DFT results

## the gas-phase ion-pair formation e⁻ + HNC → CN⁻ + H⁺ + e⁻, parent molecule: hydrogen isocyanide
CCSD(T)//ωB97X-D3(BJ) results
remark: not checked against measurements
reaction threshold energy from thermochemistry at 0 K: 14.50 eV

## the reaction Ru(PhEt)* → Ru* + PhEt* on Ru(10-11), PhEt: ethylbenzene
RPBE//rev-vdW-DF2 results
remark: this method puts whole depositions too far uphill
energy of reaction with all species adsorbed separately: 0.33 eV

## the (30-35) twin boundary in WC-type MoP
DFT-PBEsol results
remark: not checked against measurements
specific grain boundary energy: 1.422 J/m^2

## amorphous In-Ga-Zn oxide (In:Ga:Zn = 2:1:3), O atom (bonded to 2 In, 1 Ga and 1 Zn; 3.28 Å from the defect) at an O vacancy (charge 0; the missing O was bonded to 1 In, 1 Ga and 2 Zn; nearest metals Zn at 1.7 Å, In at 1.7 Å, Ga at 2.0 Å, Zn at 2.4 Å and Zn at 3.5 Å)
HSE06 on r2SCAN geometries results
remark: such values missed their lab check; a learned potential made the glass; it may ionize in a larger cell; includes a lasting rearrangement of the glass
electric quadrupole coupling constant C_Q of the O-17 nucleus: 3.19 MHz

## one As atom filling a single Ni vacancy 4.2 Å beneath the Al/Ni-terminated (110) facet of NiAl
r2SCAN+rVV10 on rescaled rev-vdW-DF2 geometries results
remark: the same calculation in rev-vdW-DF2 missed its lab check on pure metals
reaction energy for substituting As for Ni, consuming AsH3(g) and releasing 3/2 H2(g) and ferromagnetic Ni(s): 2.25 eV

## the reaction SiH3SiH2* → SiH3* + SiH2* on Ni/Si-terminated NiSi(111)
rev-vdW-DF2 results
remark: not checked against measurements
energy of reaction with all species adsorbed separately: -0.59 eV

## polar Pca2₁ phase of Hf0.5Zr0.5O2 with 3.12 cat.% Mg and compensating vacancies on 1.56% of O sites, (111) film, -2% biaxial strain, Zr16Hf15MgO63 SQS cell, homogeneous polarization switching with polar and spacer layers interchanged
DFT (r2SCAN) results
remark: not checked against measurements
transition-state energy for polarization switching, relative to the initial polar state: 43.2 meV per formula unit
energy of the switched state relative to the initial state, with the dopant sites unchanged: 25.0 meV per formula unit
half the switched polarization along c: 51.0 μC/cm2

## amorphous phase of In-Ga-Zn-O with 4:2:3 cation stoichiometry, Zn atom (bonded to 4 O; 2.97 Å from the defect) at an O vacancy (charge +2; the missing O was bonded to 1 In, 1 Ga and 1 Zn; nearest metals Zn at 2.1 Å, Ga at 2.4 Å, In at 2.5 Å, In at 3.0 Å and Zn at 3.0 Å)
LAK on r2SCAN geometries results
remark: such values missed their lab check; a learned potential made the glass
⁶⁷Zn quadrupolar coupling constant C_Q: 27.7 MHz

## (0001) face of beta-Si3N4 bearing 6.0 chlorine atoms and 6.0 NH groups per square nanometer, etch step (*N)2(*NH)SiCl + H2O(g) → (*N)2(*NH)Si(OH) + HCl(g) (H2O replacing Cl), cell area 1.50 nm²
RPBE//r2SCAN+rVV10 results
remark: not checked against measurements
energy of adsorption before reaction (negative = favourable): 0.05 eV
net energy change from isolated reactants to isolated products: -0.25 eV
E(adsorbed products) − E(separated reactants): -0.25 eV
energy required to desorb the volatile reaction product: 0.00 eV

## interstitial O near the interface of Si4O5N2 on Si(001), 8.1 Å into the Si from interface 1, bonded to 2 Si at charge 0
TASK results
remark: one site in one model; shallow levels aren't counted
stable charge state throughout the Si band gap: 0.00 e

## (110) surface of NiF2, reaction Ni(acac)* + F* + Hacac(g) → Ni(acac)2* + HF(g) at a top Ni atom (originally bonded to 5 F), 1.20 nm² supercell
RPBE//r2SCAN+rVV10 results
remark: not checked against measurements; crowded by its periodic images
reaction energy of the ligand's uptake: 1.98 eV

## anatase TiO2:Sr,Ta (1 Sr and 2 Ta at Ti sites, 8-formula-unit cell), most stable configuration found, fully relaxed cell, P1 symmetry, ideal anatase axes with a ≤ b
PBEsol on r2SCAN+rVV10 geometries results
remark: not checked against measurements
average Born effective charge of Ti along the a axis: 5.86 e
avg. Ti Born effective charge (BEC, bb component): 6.05 e
mean Born effective charge Z*_cc of Ti: 5.28 e
average Born effective charge of Ta along the a axis: 7.67 e
avg. Ta Born effective charge (BEC, bb component): 7.24 e
mean Born effective charge Z*_cc of Ta: 6.52 e

## acid–base equilibrium [Ce(C6H5O2)(H2O)7]²⁺ ⇌ H⁺ + [Ce(C6H4O2)(H2O)7]⁺ in aqueous medium, ligand, in any protonation state: catecholate
PBE0-D3(BJ)/SMD//B3LYP-D4 with no outer waters and a literature proton hydration energy results
remark: the same calculation in ωB97M-V/SMD missed its lab check; the method's mean absolute error on like measurements is 4.1 log units
−log K_a at 25 °C: 7.7

## polar Pca2₁ phase of HfO2 with 6.25 cat.% Al and compensating vacancies on 1.56% of O sites, (111) film, +1% biaxial strain, one Hf30Al2O63 SQS, lowest-barrier unconstrained switching path found, 32 f.u.
DFT (LDA) results
remark: not checked against measurements
transition-state energy for polarization switching, relative to the initial polar state: 44.5 meV per formula unit

## amorphous InGaZnO4 of low density (5.24 g/cm³), O atom (neighbours Ga at 1.89 Å (which has 4 O), Ga at 1.91 Å (5 O), Zn at 2.04 Å (4 O), In at 2.42 Å (5 O)), defect-free, quenched sample 2, 1 eV broadening, energy scale calibrated to ZnO's measured peak
r2SCAN with half a core hole results
remark: not checked against measurements; a learned potential made the glass
O K-edge absorption cross section at the 1st of 3 peaks: 1.31 Mb
O K-edge absorption cross section at the 2nd of 3 peaks: 1.27 Mb
O K-edge absorption cross section at the 3rd of 3 peaks: 0.69 Mb

## YNi2Al3 in P6/mmm, r2SCAN structure
PBEsol + Boltzmann transport with a constant mean free path results
remark: the same calculation in r2SCAN missed its lab check; the mean Hall coefficient's sign depends on the scattering that is assumed
ordinary Hall effect (OHE) coefficient in a weak a-axis magnetic field at 295 K (negative for electrons): 1.80 ×10⁻¹⁰ m³/C
initial slope dρ_H/dB of the ordinary Hall resistivity at 295 K for B ∥ c (negative if electron-like): -9.79 ×10⁻¹⁰ m³/C
directionally averaged low-field Hall coefficient R_0 at T = 295 K: -2.07 ×10⁻¹⁰ m³/C